r2SCAN+rVV10 predicts that the band of the O-H stretch of hydrogen-bonded OH bonded to Si (the higher in wavenumber of 2 such; one mode per cell) at the reacting site before the step O-Ru(C5H5)(CO)2* + H2O → O-Ru(OH)(CO)2* + CpH (earlier: RuCpEt(CO)2 binds at O-H and loses Et as C2H6) on α-cristobalite SiO2(101) with 4.9 single silanols per nm² (1.6 nm² cell) (remark: not checked against measurements) has an absolute IR intensity A per cell (E-field perpendicular to the surface) of 5.8 km/mol.